Within harmonic transition-state theory on RPBE//rev-vdW-DF2, the reaction Al(CH3)2Cl2* → Al(CH3)2Cl* + Cl* on Al-terminated D023-ZrAl3(110) is found to have a log10 of the forward rate constant in s⁻¹ at 200 °C of 6.1, a log10 of the forward rate constant in s⁻¹ at 300 °C of 7.2, a log10 of the forward rate constant in s⁻¹ at 400 °C of 8.0 and a log10 of the reverse rate coefficient in s⁻¹ per surface site at 300 °C, for unit coverages of the reacting species of 6.6. the reaction SiCl* + H* → HCl* + Si* on Rh(100) was studied in harmonic transition-state theory on rev-vdW-DF2 (remark: this method missed its lab check on barriers; the path's real top is probably higher; probably too high; only an estimate, as no saddle converged; a reactant or product has no intact minimum), where its 200 °C forward rate constant per site at unit coverages, log10(k/s⁻¹) equals -4.9, its 300 °C forward rate constant per site at unit coverages, log10(k/s⁻¹) equals -1.4 and its 400 °C forward rate constant per site at unit coverages, log10(k/s⁻¹) equals 1.0. the reaction Ti(CH3)Cl3* → TiCl3* + CH3* on Si/Ti-terminated Ti5Si3(0001) was studied in harmonic transition-state theory on optB88-vdW//rev-vdW-DF2 (remark: the same calculation in rev-vdW-DF2 missed its lab check on barriers; the program warned about an electronic state; a stray imaginary mode, so a lower structure may lie near; it probably has a faster way to split), where its log10 of the forward rate constant in s⁻¹ at 200 °C equals 11.2, its log10 of the forward rate constant in s⁻¹ at 300 °C equals 11.6, its log10 of the forward rate constant in s⁻¹ at 400 °C equals 11.8 and its log10 of the reverse rate coefficient in s⁻¹ per surface site at 300 °C, for unit coverages of the reacting species equals -4.9. Within harmonic transition-state theory on RPBE//rev-vdW-DF2, the reaction Al(iPr-amd)(C2H5)2* → Al(iPr-amd)(C2H5)* + C2H5* on Al-terminated NiAl(100) (iPr-amd: N,N'-diisopropylacetamidinate) (remark: a bond is so stretched that an adsorbate may be little more than its pieces; the reactant is unbound in this method, so this means little) is found to have a log10 of the forward rate constant in s⁻¹ at 200 °C of 9.9, a log10 of the forward rate constant in s⁻¹ at 300 °C of 10.3 and a log10 of the forward rate constant in s⁻¹ at 400 °C of 10.6.